Computed values

Compound & Symmetry & Case & Theory & Remark & net magnetization [μB/atom] & measured \\
\hline
Co1 Nb3 & P4/mmm & with the lattice vectors of Nb$_3$Ru & AM05+SOC & - & 0.25 & - \\
Co1 Ga1 Rh1 Ti1 & F$\bar{4}$3m & - & DFT (PBEsol) & - & 0.22 & - \\
As1 C2 Cu1 Mn4 & P$\bar{6}$m2 & with the lattice vectors of Mn$_4$AuC$_2$As & BEEF-vdW & - & 1.09 & - \\
Mn2 N1 & P$\bar{3}$1m & 120° magnetic order & r2SCAN meta-GGA & - & 0.00 & - \\
CsKRhF6 & P3m1 & +4.5% shear strain between [0001] and [1-100] & r2SCAN meta-GGA & - & 0.11 & - \\
Fe4Pt3Mn & Pmmm & - & r2SCAN meta-GGA & - & 2.17 & - \\
Ca1 Mn1 O2 & P4/mmm & - & r2SCAN meta-GGA & not the ground state & 0.92 & - \\
Fe7Ni3 & C2/m & +1% uniaxial strain along [001] & DFT (PBEsol) & - & 1.79 & unstrained Fe0.7Ni0.3 (alloy, fcc, Fm-3m): saturation moment per atom 1.16 μB (powder, 5 K, 5 μm single-crystal particles, magnetization curve extrapolation) \\
FeCo4Ni & P6/mmm & on the lattice of FeCo4Pt & rVV10 & - & 1.68 & - \\
UPt & Cmcm & +1.2% biaxial strain in the (001) plane & DFT-LDA & doubtful: a label or description may not fit the structure that was computed & 0.27 & unstrained UPt (CrB type, Cmcm): saturation moment per atom 0.113 μB \\
LiFeF6 & R-3 & - & HSE06 hybrid DFT & - & 0.38 & - \\
Cl4 Mo1 O1 Tl1 & C2 & +3% [001] uniaxial strain & r2SCAN meta-GGA & - & 0.14 & - \\